Calculated properties

[r2SCAN] MnSbTe (space group P2_13, cubic): magnetic moment = 1.33 μB per atom